Calculated properties

formula; symmetry; system; functional; result
dyscrasite (Ag3Sb); Pmm2, #25; point defect Mg_Ag (site 3 of 3), on 1 of 24 sublattice sites; DFT (LDA); N(E) within ~0.4 eV of E_F 0.263 states/eV per atom
GaN (gallium nitride); -; slab cut parallel to the (110) plane, roughly 10 angstroms thick; HSE06@PBE; calculated direct band gap 2.837 eV